Calculations on Mn4Hf3P4 (Immm) with DFT-r2SCAN yield a ⟨μ_spin(Mn)⟩ including induced moments of 2.28 Bohr magnetons.
Calculations on sodium hexachlorotitanate(III) (Na3TiCl6) (P21/c) with r2SCAN+U yield a ⟨μ_spin(Ti)⟩ including induced moments of 1 Bohr magnetons.
Calculations on MoBaF5 (P212121) with r2SCAN+U yield a ⟨μ_spin(Mo)⟩ including induced moments of 3 Bohr magnetons.
Calculations on Cd2LiCs3F9 (P-3m1) with DFT-r2SCAN yield a ⟨μ_spin(Cd)⟩ including induced moments of 0.15 Bohr magnetons.